DFT results

According to DFT (r2SCAN), tetragonal CaCu2SiSe4 (I-42m) has a reciprocal of the direction-averaged inverse hole effective mass of 0.733 m0.
At the DFT (LDA) level, hexagonal ordered LaCl1.5I1.5 (P-6) shows a reciprocal of the direction-averaged inverse hole effective mass of 0.731 m0.
At the DFT (r2SCAN) level, trigonal ordered Hg0.375Mg0.625S0.625Se0.375 (P3m1) shows a reciprocal of the direction-averaged inverse hole effective mass of 0.353 m0.
At the DFT-PBEsol level, orthorhombic francium silver sulfide FrAgS (Cmcm) shows a reciprocal of the direction-averaged inverse hole effective mass of 0.445 m0, a Voigt–Reuss–Hill shear modulus of 5.86 GPa, an aggregate Young's modulus Y (VRH) of 15.61 GPa, a ν (Hill average) of 0.333 and a longitudinal sound velocity v_l (polycrystalline) of 2.081 km s⁻¹.